Simulation summary

Q: What does r2SCAN give for a cubic double perovskite OsBa2NaO6(110) slab (2 O termination above NaBa2OsO2)?
A: The work function Φ is 4.00 eV.

Q: What does r2SCAN give for a SrSi6N8(010) slab (Imm2, No. 44) (2 N termination above N)?
A: The surface energy γ is 2.42 J/m².

Q: What does r2SCAN give for a GaSc3N(110) slab (Pm-3m, No. 221) (a half layer of Sc termination above ScGaN)?
A: The direction-averaged surface stress (tensile positive) is 1.9 N/m.

Task: estimate the r2SCAN result for a CoMnLaGe2(001) slab (I-4m2, No. 119) (a half layer of La termination above Ge).
Answer: site-projected magnetic moment of the outermost Mn atoms 3.51 μ_B and site-projected magnetic moment of the outermost Co atoms 1.72 μ_B

Task: estimate the r2SCAN+rVV10 with HSE06 band edges result for interstitial Ti (Ti_i) in 2H-WSe2 (remark: further charges may be stable).
Answer: (+2/+1) thermodynamic transition level above the valence band edge 0.88 eV and (+2/+1) thermodynamic transition level below the conduction band edge 0.62 eV

Q: What does HSE06 give for the (1-10) surface of SnP2O7 (P-1) (ending in O over O and PO, from the bulk band edges)?
A: The ionisation energy is 10.46 eV.

Q: What does r2SCAN+rVV10 with HSE06 band edges give for S-site N (N_S) in 1T-PtS2 (P-3m1, No. 164) (Δμ at the growth limit of lowest defect ΔH_f)?
A: The midgap formation energy is 3.75 eV.

Q: What does r2SCAN give for an Al2Ag2Se3S(001) slab (C2, No. 5) (Se termination above Al, from the bulk band edges)?
A: The electron affinity is 4.16 eV.